{"formula": "non-crystalline SiOₓ of composition x = 1.75 (Si40O70 cell)", "case": "reaction Si-Si + NH3 → Si-NH2 + H-Si of one molecule with one Si-Si bond, at one 2.3 Å bond picked for a low product, with the attacked Si bonded to 3 O and 1 Si, and the leaving Si to 3 O and 1 Si at angles of 110°, 110° and 111° to the bond, at the transition state", "xc": "r²SCAN+rVV10", "remark": "the glass is a bond-switching model; other bonds change too", "Bader charge on the attacked Si atom [e]": 3.12, "Bader charge of the leaving silicon [e]": 2.62, "Bader charge on the N atom of the molecule [e]": -1.45, "partial charge (Bader) on the transferred H [e]": -0.32}
{"formula": "amorphous silicon nitride with excess silicon and 13 at.% incorporated H (SiN:H, simulated as Si52N56H16)", "case": "reaction Si-H + H2 → Si-H + H2 of one molecule with one Si-H bond, at one 1.46 Å bond picked as typical, with the attacked Si bonded to 1 H, 2 N and 1 Si, and the leaving H to 1 Si, in the product", "xc": "r²SCAN+rVV10", "remark": "the glass is a bond-switching model", "Bader charge on the attacked Si atom [e]": 2.31, "Bader charge of the molecule's attacking hydrogen [e]": -0.67}
{"formula": "normal-density SiO2 continuous random network generated by bond switching", "case": "reaction Si-O + HBr → Si-Br + H-O of one molecule with one Si-O bond, pre-reaction complex at a representative 1.61 Å Si–O bond, attacked Si coordinated by 4 O, leaving O by 2 Si at 146° to that bond", "xc": "r²SCAN+rVV10", "remark": "the glass is a bond-switching model", "Bader charge on the attacked Si atom [e]": 3.27, "Bader charge of the leaving oxygen [e]": -1.63, "Bader charge on the Br atom of the molecule [e]": -0.07, "partial charge (Bader) on the transferred H [e]": 0.12}
{"formula": "a-SiC:H with 42 at.% H (modeled as Si40C44H60)", "case": "reaction Si-CH3 + CH3OH → Si-OCH3 + CH4 of one molecule with one Si-CH3 bond, at one 1.89 Å bond picked for a low product, with the attacked Si bonded to 4 C, and the leaving C to 3 H and 1 Si at angles of 104°, 109° and 122° to the bond, with the molecule beside it, before it reacts", "xc": "r²SCAN+rVV10", "remark": "the glass is a bond-switching model", "Bader charge on the attacked Si atom [e]": 2.78, "Bader charge of the leaving carbon [e]": -0.69, "Bader charge on the O atom of the molecule [e]": -1.20, "partial charge (Bader) on the transferred H [e]": 0.61}
{"formula": "non-crystalline SiOCN with 11 atom % H (represented by Si40O40N18C10H14)", "case": "reaction Si-N + CH3OH → Si-OCH3 + H-N of one molecule with one Si-N bond, at one 1.74 Å bond picked for a low transition state, with the attacked Si bonded to 1 O and 3 N, and the leaving N to 3 Si at angles of 110° and 115° to the bond, before the molecule comes", "xc": "r²SCAN+rVV10", "remark": "the glass is a bond-switching model", "Bader charge on the attacked Si atom [e]": 3.14, "Bader charge of the leaving nitrogen [e]": -2.31}
{"formula": "amorphous H12Si108 (a-Si:H, 10 at.% H)", "case": "reaction Si-Si + H2S → Si-SH + H-Si of one molecule with one Si-Si bond, at one 2.39 Å bond picked for a low transition state, with the attacked Si bonded to 4 Si, and the leaving Si to 4 Si at angles of 94°, 120° and 124° to the bond, with the molecule beside it, before it reacts", "xc": "r²SCAN+rVV10", "remark": "a learned potential made the glass", "Bader charge on the attacked Si atom [e]": 0.18, "Bader charge of the leaving silicon [e]": -0.04, "Bader charge on the S atom of the molecule [e]": -0.03, "partial charge (Bader) on the transferred H [e]": 0.00}
{"formula": "vitreous Si2N2O", "case": "reaction Si-N + CH3OH → Si-OCH3 + H-N of one molecule with one Si-N bond, at one 1.72 Å bond picked for a low transition state, with the attacked Si bonded to 1 O and 3 N, and the leaving N to 3 Si at angles of 87° and 122° to the bond, before the molecule comes", "xc": "r²SCAN+rVV10", "remark": "a learned potential made the glass", "Bader charge on the attacked Si atom [e]": 3.13, "Bader charge of the leaving nitrogen [e]": -2.29}
{"formula": "vitreous La2Si2O7", "case": "reaction Si-O + H2 → Si-H + H-O of one molecule with one Si-O bond, at one 1.64 Å bond picked for a low product, with the attacked Si bonded to 4 O, and the leaving O to 1 Si and 2 La at angles of 96° and 108° to the bond, at the transition state", "xc": "r²SCAN+rVV10", "remark": "a learned potential made the glass; other bonds change too; the highest of 3 saddles; a higher saddle may lie on the way", "Bader charge on the attacked Si atom [e]": 3.20, "Bader charge of the leaving oxygen [e]": -1.45, "Bader charge of the molecule's attacking hydrogen [e]": -0.53, "partial charge (Bader) on the transferred H [e]": 0.46}
{"formula": "non-crystalline SiOₓ of composition x = 1.5 (Si44O66 cell)", "case": "reaction Si-O + HCl → Si-Cl + H-O of one molecule with one Si-O bond, at one 1.63 Å bond picked as typical, with the attacked Si bonded to 3 O and 1 Si, and the leaving O to 2 Si at an angle of 146° to the bond, with the molecule beside it, before it reacts", "xc": "r²SCAN+rVV10", "remark": "the glass is a bond-switching model", "Bader charge on the attacked Si atom [e]": 2.46, "Bader charge of the leaving oxygen [e]": -1.65, "Bader charge on the Cl atom of the molecule [e]": -0.39, "partial charge (Bader) on the transferred H [e]": 0.39}
{"formula": "hydrogenated amorphous silicon carbonitride (a-SiCN:H, 21 at.% H, Si46N32C26H28 cell)", "case": "reaction Si-C + H2 → Si-H + H-C of one molecule with one Si-C bond, at one 2.03 Å bond picked for a low transition state, with the attacked Si bonded to 2 N and 2 C, and the leaving C to 4 Si at angles of 112°, 121° and 131° to the bond, with the molecule beside it, before it reacts", "xc": "r²SCAN+rVV10", "remark": "the glass is a bond-switching model", "Bader charge on the attacked Si atom [e]": 2.72, "Bader charge of the leaving carbon [e]": -2.41, "Bader charge of the molecule's attacking hydrogen [e]": 0.04, "partial charge (Bader) on the transferred H [e]": -0.06}